First-principles data

Compound, Symmetry, Theory, Hole mass (harmonic mean over directions) [m_e]
Cd2GeSiP4, I-4, SCAN+rVV10, 0.266